Calculated properties

1. Sr3Cu2Sn2P4 (R-3m): r²SCAN+rVV10 net magnetic moment 0.0 μB per atom
2. Cs2Ag2SnTe2S2 (C2/c): r²SCAN+rVV10 net magnetic moment 0.0 μB per atom
3. Cs8W3TeO16 (Pm): r2SCAN meta-GGA net magnetic moment 0.0 μB per atom
4. Tc3NiPd2 (P21/m): r2SCAN meta-GGA net magnetic moment 0.0 μB per atom
5. Cs2Zr9Ru12Al5Sb2 (P3m1): r2SCAN meta-GGA net magnetic moment 0.0 μB per atom
6. NaV2Mo2O8(AsO4) (P-1): r²SCAN+rVV10 net magnetic moment 0.0 μB per atom
7. MnFe2Sn3 (Cmmm): r2SCAN meta-GGA net magnetic moment 1.3 μB per atom
8. MnAuTe4 (P2/m): DFT (PBEsol) net magnetic moment 0.4 μB per atom
9. Hf7Ti2Bi6 (P-3c1): r2SCAN meta-GGA net magnetic moment 0.0 μB per atom
10. Y2AlSi2 (Immm): r2SCAN meta-GGA net magnetic moment 0.0 μB per atom
11. ScZr2V3N3 (Pmm2): r2SCAN meta-GGA net magnetic moment 0.0 μB per atom
12. chalcopyrite cadmium tin phosphide: r²SCAN+rVV10 net magnetic moment 0.0 μB per atom